{"formula": "IrTeCl", "sg": "P21/m", "xc": "r²SCAN+D4", "cell volume per atom [Å³/atom]": 24.1}